According to DD-PBE0 on HSE06 geometries, Se on O's site in monoclinic ZrO2 (P21/c) (charge -1, spin 1/2, on the O site with 3 Zr at a mean 2.09 Å, about C1 symmetry, nucleus: Zr with 6 O at 2.14 to 2.27 Å and 1 Se at 2.49 Å, with the most spin) (remark: hardly checked against measurements for such a metal; much of the isotropic part may be the PAW potential's error; the isotropic part is numerically unsure by about 3 MHz; the orbital term is left out, and may be large; the isotropic part lacks core polarization) has a ⁹¹Zr isotropic hyperfine coupling constant of 62.5 MHz.